{"formula": "orthorhombic strontium pyrotantalate (Sr2Ta2O7)", "sg": "Cmc2_1", "xc": "r2SCAN", "energy above the hull (EAH) [meV/atom]": 0.0, "cohesion energy [eV atom⁻¹]": 6.91, "ρ [g/cm^3]": 7.00, "ΔH_f (incl. SOC) [eV atom⁻¹]": -3.328}
{"formula": "triclinic RbY(SeO3)Cl2(0 1 1) slab", "sg": "P-1", "case": "Cl termination above O, from the bulk band edges", "xc": "HSE06", "ionisation energy [eV]": 8.3}
{"formula": "CaCO3", "sg": "P-1", "case": "(-111) surface, ending in 2 O over O, from the bulk band edges", "xc": "r2SCAN", "ionisation energy [eV]": 6.2}
{"formula": "monoclinic sodium tetraiodoindate (NaInI4)", "sg": "P2_1/c", "case": "(1 0 -3)-oriented surface, Na0.5I (out of NaInI4) termination above Na0.5InI3 (out of NaInI4) and NaInI4, from the bulk band edges", "xc": "r2SCAN+rVV10", "ionisation energy [eV]": 6.1}